With r²SCAN+rVV10, we obtain for NH3 on an a-SiO2 slab with surface densities of 2.1 trimethylsiloxy and 2.1 OH per nm² (0.69 intact molecules per nm²) (remark: distant slab atoms move, so it may depend on the cell's size; one small patch, and a learned potential made the glass; the surface is metastable, as it has a lower form) an adsorbate net charge from Bader analysis of 0.07 e and a VL shift upon adsorption of -0.18 eV.